Computed values

formula	symmetry	functional	mean interband ε2 from 800 to 2500 nm
LaMn2Si2B	No. 123	r²SCAN	27
AgAu4Ga2	No. 12	r²SCAN	44
Ni2RhSi2	No. 12	r²SCAN	31
ZrIrP	No. 11	r²SCAN	22
TiNbC	No. 166	r²SCAN	33
Mo3S3Br	R-3	r²SCAN	6.0
NbRh5Ge	P4/mmm	r²SCAN	39
ErTiSi	P4/nmm	r²SCAN	20